| Formula | Symmetry | Case | Functional | Remark | ΔE_sub [eV] |
|---|---|---|---|---|---|
| 2H-molybdenum disulfide | P6_3/mmc | tungsten atom occupying a molybdenum lattice site, (0001)-oriented, in-plane biaxial strain of +0.75%, 1 of 8 sites doped | optB86b-vdW | doubtful: it includes the strain energy of another functional's geometry | 0.22 |